First-principles data

According to DFT-r2SCAN, tetragonal Y$_5$InSn$_2$ (I4/mcm) has a product of resistivity and electron mean free path along the least favourable axis of 57.2 ×10⁻¹⁶ Ω m².